Computed values

compound, symmetry, system, functional, remark, workfunction [eV], expt.
D023 MgAg3, I4/mmm, "(1 0 0) facet, 10.2 Å thick", SCAN+rVV10, -, 4.15, -
IrPtNi3Al5, P4mm, "(110) surface, 8.2 Å film", DFT (LDA), -, 4.88, -
AgCu2, P-3m1, "(11-20) facet, 5.4 Å thick", DFT (PBEsol), -, 4.41, -
PdNiSb, F-43m, "(1 1 0) facet, 10.4 Å thick", TM, -, 4.72, -
Ti3Pd3Ge2Si, P-62m, "(10-10) surface, 5.7 Å film", DFT (PBEsol), -, 3.88, -
Ca4In2O, I41/amd, "(0 0 1) facet, 13.7 Å thick", r²SCAN+D3(BJ), -, 3.21, -
Au7Ag2In2, C2/m, "(1 1 0) facet, 6.2 Å thick", DFT (PBEsol), "doubtful: the cells may differ in a second way, such as a distortion that only some of them made, so their differences needn't come from the stated change", 4.65, -
SrNi2Ga2, Fddd, "(010) surface, 7.8 Å film", DFT (LDA), -, 3.75, -
BaPd2Al, Pmmn, "(1 0 0) facet, 8.6 Å thick", DFT (PBEsol), -, 3.18, -
TaMoSe4, Pm, "2D slab, thickness of 2 layers", optPBE-vdW, -, 5.69, -
SrPt2Ge, P63/mmc, "(10-10) facet, 3.8 Å thick", hybrid DFT (HSE06), doubtful, 4.57, -
ZrCoC, P-62m, "(10-10) surface, 10.3 Å film", HSE12s, doubtful, 2.96, -
ZrRhAs, F-43m, "(110) surface, 10.7 Å film", DFT (LDA), -, 4.20, -
Ti3RuZn2, -, "film with its surfaces parallel to the (101) planes, ~9 Å slab cut parallel to {310} of the cubic parent structure, with Hf occupying the outermost Ti sites", HSE12s, doubtful, 3.70, -
TiNbSb, P4/nmm, "(0 0 1) facet, 17.6 Å thick", optB86b-vdW, -, 4.04, -
BaAg2GaGe, -, "(100) film, about 9 Å thick (on the ordered crystal's own axes)", hybrid DFT (HSE06), -, 3.58, -
TiAl5, C2/m, "(010) surface, 4.3 Å film", rev-vdW-DF2, -, 4.27, -
LaAuAs, -, "film with its surfaces parallel to the (11-20) planes, ~9 Å thick, indexed on the ordered crystal's axes, outermost Au replaced by Ni", WC, -, 2.84, -
Pt2Pd3Cu, P4/mmm, "(1 1 0) facet, 3.9 Å thick", DFT (r2SCAN), -, 5.31, -
Hf3FeRh2, P4/mmm, "(101) surface, 11.9 Å film", DFT (LDA), -, 3.42, -
Sr2Ca2Zn3, R-3m, "(10-11) surface, 8.9 Å film", hybrid DFT (HSE06), -, 2.79, -
InSn2, -, "(001) film, about 7 Å thick, with Si for the outermost Sn", sX-LDA, doubtful, 4.82, -
LaSc5Zn4, P4/mmm, "(1 0 1) facet, 6.5 Å thick", vdW-DF3-opt2, -, 3.66, -
cobalt monosilicide, Pnma, "(1 0 0) facet, 10.6 Å thick", r²SCAN+rVV10, -, 5.03, CoSi (P213): work function 4.87 eV (polycrystal)
IrPtGe2, P21/m, "(0 1 0) facet, 7.4 Å thick", HISS, -, 4.88, -
TaMoS4, Pmma, "2D slab, thickness of 2 layers", vdW-DF-cx, -, 6.09, -
Ni3C, P6322, "(11-20) surface, 9.0 Å film", DFT (r2SCAN), -, 4.59, -
TaSnSSe3, Pm, "2D slab, number of layers: 1", HSE06+D3(BJ), doubtful, 5.21, -
CaPtGa2, Cmcm, "(0 1 0) facet, 15.1 Å thick", DFT (r2SCAN), -, 2.79, -
BaFe2H6, -, "film with its surfaces parallel to the (10-11) planes, ~9 Å thick, indexed on the ordered crystal's axes, outermost H replaced by F", DFT (r2SCAN), -, 4.06, -
UReB4, Cmmm, "(010) surface, 13.9 Å film", hybrid DFT (HSE06), -, 3.11, -
MnBiO4, Cmmm, "(0 1 0) facet, 10.1 Å thick", hybrid DFT (HSE06), -, 6.21, -